OSe<sub>2</sub>TeY in P4/nmm by mBEEF -> electronic density of states near the Fermi level (within about 0.2 eV) 0.138 states/eV per atom
NbPt in Pm-3m by DFT-LDA -> electronic density of states near the Fermi level (within about 0.2 eV) 1.511 states/eV per atom, average v<sub>F</sub> 4.486 10⁵ m/s
BaCo<sub>2</sub>Ge in P6<sub>3</sub>/mmc, pressure: 6 GPa by GGA-PBEsol -> electronic density of states near the Fermi level (within about 0.2 eV) 1.239 states/eV per atom, spin polarization ratio near the Fermi energy -57.73 %, largest atomic spin magnetic moment 0.641 μB, magnetocrystalline anisotropy energy (MAE, easy axis positive) -0.068 meV atom⁻¹, magnetocrystalline anisotropy energy per unit volume (positive values favor an easy axis) -0.583 MJ/m³, orbital magnetic moment μ<sub>L</sub> of the most magnetic species 0.028 μB
Bi<sub>4</sub>Sc<sub>5</sub>Te in Immm, lattice parameters set to Sc<sub>5</sub>Bi<sub>4</sub>Se values by GAM -> electronic density of states near the Fermi level (within about 0.2 eV) 0.338 states/eV per atom
Au<sub>4</sub>InSbSn<sub>2</sub> in Pmm2 by r²SCAN+rVV10 -> electronic density of states near the Fermi level (within about 0.2 eV) 0.388 states/eV per atom
CrPt4NiP in P4/mmm by HSE -> electronic density of states near the Fermi level (within about 0.2 eV) 0.376 states/eV per atom, spin polarization ratio near the Fermi energy 38.91 %, largest atomic spin magnetic moment 3.451 μB
Pt6Ag2Zn in Fmmm, +1.2% biaxial strain in the (001) plane by r²SCAN+SOC -> electronic density of states near the Fermi level (within about 0.2 eV) 0.804 states/eV per atom
SnMo2Se4Te2 in Cm by rVV10 -> electronic density of states near the Fermi level (within about 0.2 eV) 0.377 states/eV per atom